compound & space group & case & theory & remark & result \\
\hline
monoclinic InAl$_2$P$_2$As & Cm & - & DFT-HSE06 & - & calculated direct gap E$_g$,dir 2.386 eV \\
tetragonal K$_2$MgGeSe$_4$ & I$\bar{4}$2m & (110) in-plane biaxial strain of +1.2% & DFT-r2SCAN & without LO-TO splitting & ω$_{max}$(Γ) 306 cm⁻¹ \\
Pd2CuSn2 & P-3m1 & - & DFT-r2SCAN & without LO-TO splitting & ω$_{max}$(Γ) 185 cm⁻¹ \\
tetragonal KAgH$_2$F$_4$ & I422 & - & vdW-DF2 & - & minimum optical phonon frequency ω$_{min}$ at the Γ point (imaginary modes negative) 61.97 cm⁻¹ \\
tetragonal TaCu$_2$Al & P4/mmm & - & LAK & - & electronic DOS in a window of about ±0.2 eV centered on the Fermi energy 0.649 states/eV per atom; ⟨v$_F$⟩ 3.712 10⁵ m/s \\
orthorhombic Ag$_4$Si & Cmmm & with the lattice vectors of Pd$_4$Si & DFT-PBEsol & - & room-temperature resistivity 5.6 μΩ cm \\
tetragonal PtLiZn & I4mm & - & DFT (LDA) & - & electronic DOS in a window of about ±0.2 eV centered on the Fermi energy 0.267 states/eV per atom; ⟨v$_F$⟩ 6.990 10⁵ m/s \\
tetragonal Ti$_2$Sn & I4/mmm & [001], [100] shear strain component = +1.2% & DFT-HSE06 & - & minimum optical phonon frequency ω$_{min}$ at the Γ point (imaginary modes negative) 191.4 cm⁻¹ \\
tetragonal Ta$_2$NbRu & P4/mmm & (100) in-plane biaxial strain of -0.75% & DFT-r2SCAN & - & V/N 16.5 Å³ per atom \\
rhombohedral ZnPbF$_6$ & R$\bar{3}$ & - & r2SCAN+SOC & - & E$_f$ -2.25 eV atom⁻¹ \\
WRuNi2 & I-4m2 & - & LAK & - & V/N 13.1 Å³ per atom \\
NbRhAu & I4mm & - & OFR2 & - & V/N 16.1 Å³ per atom \\